First-principles data

According to r2SCAN+rVV10, chlorotrimethylsilane adsorbed on clean TiN (100) facet (1.16 nm² surface unit cell) (remark: not checked against measurements; its electronic state is in doubt) has a molecular ΔE_ads (negative for binding) of -0.71 eV.
At the r2SCAN+SOC level, sudburyite (palladium antimonide) (P63/mmc) (r2SCAN-optimized geometry) shows a ballistic-limit conductance per cross-sectional area, current crossing the (0001) plane of 0.752 ×10¹⁵ S/m², a ballistic-limit conductance per cross-sectional area, current crossing the (10-10) plane of 0.705 ×10¹⁵ S/m², a ballistic-limit conductance per cross-sectional area, current crossing the (11-20) plane of 0.729 ×10¹⁵ S/m² and a ballistic-limit conductance per cross-sectional area, current crossing the (10-11) plane of 0.711 ×10¹⁵ S/m².
At the LAK on r2SCAN geometries level, silicon-doped germanium (Fd-3m) with a substitutional dopant concentration of 8.1×10²⁰ cm⁻³ (1.85 at.%) (periodic dopants in charge state q = 0, undoped lattice parameters from r2SCAN, w/o SOC, CB edge taken as Ec(L)) (remark: not checked against measurements) shows a doped-to-undoped conduction band velocity ratio at the filling level for one electron per dopant, corrected for supercell band folding of 0.99, a spectral weight of the unfolded conduction band at the level corresponding to one electron per dopant of 99 %, a Si contribution to the conduction band at the energy reached by filling it with one electron per dopant of 1.8 % and a site-projected conduction-band weight (replaced atom, before doping, at the level reached with one electron per dopant) of 1.9 %.
According to r2SCAN+SOC, LiRhAl2 (Fm-3m) (remark: not checked against measurements) has a ballistic-limit conductance per cross-sectional area, current crossing the (001) plane of 0.891 ×10¹⁵ S/m², a ballistic-limit conductance per cross-sectional area, current crossing the (110) plane of 0.880 ×10¹⁵ S/m², a ballistic-limit conductance per cross-sectional area, current crossing the (111) plane of 0.894 ×10¹⁵ S/m² and an average Sharvin conductance per unit area over all plane orientations of 0.890 ×10¹⁵ S/m².